formula & symmetry & functional & remark & result & measured \\
\hline
Pnma Co2Si(100) on I-42d CuAlTe2(110) & - & r2SCAN+rVV10 & - & shortest distance across 2.37 Å; interface dipole -0.787 eV & - \\
MnB & I4$_1$/amd & r2SCAN & - & largest atomic moment 2.25 μB; magnetisation 1.52 T; size of the spin polarisation at Fermi level 6 %; lead of parallel spins over the best other order 11 meV per magnetic atom & MnB (Pnma): saturation moment per atom 0.96 μB (0 K) \\
P212121 As2O5(100) on Fd-3m Si(100) & - & r2SCAN+rVV10 with HSE06 band edges & - & valence offset (film less substrate) -3.24 eV; conduction offset (film less substrate) -0.563 eV & - \\
film of P6/mmm LaGa$_2$(10$\bar{1}$2) on Cm B$_4$C(010) & - & r2SCAN+rVV10 & - & shortest distance across 2.07 Å; interface dipole -0.183 eV & - \\
film of P4$_2$/mnm RuO$_2$(100) on P4$_2$/mnm MgTa$_2$O$_6$(100) & - & r2SCAN+rVV10 & this method failed a lab check: work of separation & work of separation 1.02 J/m² & - \\
Hf(0001) on YF3(001) (β-YF3 structure) & - & r2SCAN+rVV10 & this method failed a lab check: a work of adhesion's change between two substrates & work of separation 1.33 J/m²; work of adhesion (at most twice the metal's surface energy) 1.33 J/m²; contact angle 113 degrees & - \\
I4/mmm WSi$_2$(001) contact to Fm$\bar{3}$m SrS(100) & - & r2SCAN+rVV10 with HSE06 band edges & this method failed a lab check: a barrier's change between two metals on one substrate & electron barrier 1.01 eV; hole barrier 2.41 eV & - \\
film of R$\bar{3}$m PdCoO$_2$(0001) on Fm$\bar{3}$m ScB$_{12}$(111), coincidence cell 2 & - & r2SCAN+rVV10 & - & work of separation 5.60 J/m²; shortest distance across 2.06 Å; contact potential -1.73 eV & - \\
film of I4/mmm Pt$_2$Si(112) on I4$_1$/amd TaBO$_4$(100) & - & r2SCAN+rVV10 & this method failed a lab check: work of separation & work of separation 0.863 J/m² & - \\
MoSi$_2$(110)–1L HfSe$_2$ interface & - & r2SCAN+rVV10 & - & unrelaxed work of separation 0.722 J/m²; spacing 2.86 Å; work function of the contact 4.14 eV; change of vacuum level on adding the sheet 0.706 eV & - \\
TiAl(101)/TiO2-terminated BaTiO$_3$(001) & - & r2SCAN+rVV10 & this method failed a lab check: a work of adhesion's change between two substrates & work of separation 2.18 J/m²; work of adhesion (at most twice the metal's surface energy) 2.18 J/m²; contact angle 86.2 degrees & - \\
Fm$\bar{3}$m Au(111) contact to R$\bar{3}$c InF$_3$(0001) & - & r2SCAN+rVV10 with HSE06 band edges & this method failed a lab check: a barrier's change between two metals on one substrate & electron barrier 1.87 eV; hole barrier 4.56 eV & - \\
film of R3m BaTiO$_3$(11$\bar{2}$0) on F$\bar{4}$3m CdTe(110) & - & r2SCAN+rVV10 & - & work of separation 0.400 J/m²; shortest distance across 2.20 Å; interface dipole -0.559 eV & - \\
Cmcm InPO$_4$(011)/Pnna GeAsSe(001) interface & - & r2SCAN+rVV10 with HSE06 band edges & - & valence offset (film less substrate) -2.62 eV; conduction offset (film less substrate) -0.367 eV & - \\
F$\bar{4}$3m CdS(110)/F$\bar{4}$3m InP(110) interface & - & r2SCAN+rVV10 with HSE06 band edges & - & valence offset (film less substrate) -0.870 eV; conduction offset (film less substrate) -0.142 eV & the interface of CdS with InP: conduction band offset 0.56 eV (InP's edge is the higher); the interface of InP with CdS: valence band offset 0.77 eV (in size, (100) face, crystalline CdS on InP(100), photoemission) \\
Co$_3$Ni$_5$ & P2/m & r2SCAN & - & largest atomic moment 2.02 μB; magnetisation 1.26 T; size of the spin polarisation at Fermi level 69 %; lead of parallel spins over the best other order 79 meV per magnetic atom & - \\
Fm$\bar{3}$m NaI(100)/Pm$\bar{3}$m SrTiO$_3$(100) interface & - & r2SCAN+rVV10 with HSE06 band edges & - & valence offset (film less substrate) 1.74 eV; conduction offset (film less substrate) 2.88 eV & - \\
Fd$\bar{3}$m LaNi$_2$(111) contact to P6$_3$mc AlN(10$\bar{1}$0), coincidence cell 2 & - & r2SCAN+rVV10 with HSE06 band edges & this method failed a lab check: a barrier's change between two metals on one substrate & electron barrier 2.86 eV; hole barrier 2.79 eV & - \\
NbSi2 on AlGaAs2(110) & - & r2SCAN & - & interface energy 1.39 J/m² & - \\
P$\bar{3}$1m Li$_2$ZrF$_6$(10$\bar{1}$0)/P4$_2$/mnm TiO$_2$(100) interface & - & r2SCAN+rVV10 with HSE06 band edges & - & valence offset (film less substrate) -2.13 eV; conduction offset (film less substrate) 3.48 eV & - \\
film of Fm$\bar{3}$m MgO(100) on F$\bar{4}$3m CdS(100) & - & r2SCAN+rVV10 & - & work of separation 0.650 J/m²; shortest distance across 2.33 Å; interface dipole -0.666 eV & - \\
film of Fm$\bar{3}$m CaO(100) on P4$_2$/mnm MgTa$_2$O$_6$(100) & - & r2SCAN+rVV10 & - & work of separation 0.395 J/m²; shortest distance across 2.61 Å; interface dipole -0.495 eV & - \\
P-3m1 HfTe2(0001) on R-3c Ga2O3(0001) & - & r2SCAN+rVV10 & - & shortest distance across 2.93 Å; interface dipole -0.823 eV & - \\
Ti$_3$C$_2$Cl$_2$–1L antimonene interface & - & r2SCAN+rVV10 with HSE06 band edges & this method failed a lab check: a barrier's change between two contacts, against spectra & electron barrier 1.16 eV; hole barrier 0.305 eV & - \\